Computed values

r2SCAN+rVV10 predicts that a surface W atom (bonded to H and 10 W, and to C of the adsorbate; level with the adsorbate-free surface's top heavy atom) beside intact adsorbed benzotriazole on adsorbate-free W(110) (areal coverage of 0.88 per square nanometer) has an interatomic distance between bonded W and H atoms of 2.22 Å, a minimum bond distance r_min(W–W) of 2.66 Å, a longest W–W bond length of 3.17 Å and a surface–adsorbate W–C bond length of 2.37 Å.